r2SCAN+rVV10 predicts that Zn2TiO4 in P4322 has a largest longitudinal-mode acousto-optic figure of merit of 0.89 10⁻¹⁵ s³/kg, a largest Brillouin scattering figure of merit n⁷p²/ρv of 81.5 10⁻⁹ m² s/kg, a pressure derivative of the average refractive index (dn/dP) of -0.05 10⁻³ per GPa and a highest photoelastic stress coefficient of 7.60 per TPa. Boltzmann equation in the hybrid HSE06, with Rb's mass set to 7 predicts that orthorhombic In₃RbO₅ in Pnma, no. 62 (temperature: 300, mass of: Rb, mass: 7.0) has a HSE06-BTE average phonon linewidth normalized by frequency at 300 K with mass substitution on one element of 3.72 %, a relative coherence contribution to the lattice thermal conductivity at 300 K (BTE, HSE06, mass of one element modified) of 19.89 %, a four-phonon scattering fraction for heat-carrying phonons at 300 K (BTE, HSE06, one element's mass changed) of 16.0 % and a median mean free path for heat conduction at 300 K from the phonon Boltzmann equation with HSE06 and a modified mass for one element of 5.5 nm.